{"compound": "Al7BN8", "space_group": "Cm", "system": "Cd substitutional on Al, an ordered alloy, on the 4b site with 4 N neighbours at a mean 1.90 Å", "method": "r²SCAN", "remark": "this charge state isn't settled", "Bader charge of the Cd atom in charge state +3 [e]": 1.03, "Bader charge of the Cd atom in charge state +2 [e]": 1.02, "Bader charge of the Cd atom in charge state 0 [e]": 1.00, "Bader charge of the Cd atom in charge state -1 [e]": 0.94}